First-principles data

## Ta at the symmetric tilt GB in hcp Ru with boundary plane (11-22) and tilt axis [1-100], substituted for Ru, areal solute concentration 1.06 atoms/nm²
r2SCAN + Landauer transport results
remark: this method missed its lab check on pure metals' clean boundaries; may not be converged
RA_doped − RA_clean: 0.061 fΩ m²
resistance-area product: 0.453 fΩ m²
mean electron reflectivity: 43.2 %
G/A (Landauer): 0.9544 ×10¹⁵ S/m²

## Mo at the Σ9 (221)[1-10] symmetric tilt grain boundary in fcc Cu, substituting for Cu, 2.61 solute atoms per nm²
LDA + Landauer transport results
remark: the same calculation in r2SCAN missed its lab check on pure metals' clean boundaries; what a magnetic solute adds depends strongly on the functional; the functionals differ on the solute's moment; may not be converged; its magnetic state is unsure
RA_doped − RA_clean: 0.76 fΩ m²
resistance-area product: 1.00 fΩ m²
mean electron reflectivity: 53.4 %
G/A (Landauer): 0.5322 ×10¹⁵ S/m²

## Cu at the Σ7 (321)[-111] symmetric tilt grain boundary in bcc Mo, substituting for Mo, 2.69 solute atoms per nm²
PBEsol + Landauer transport results
remark: the same calculation in r2SCAN missed its lab check on pure metals' clean boundaries; may not be converged
RA_doped − RA_clean: 0.188 fΩ m²
resistance-area product: 0.927 fΩ m²
mean electron reflectivity: 53.3 %
G/A (Landauer): 0.5750 ×10¹⁵ S/m²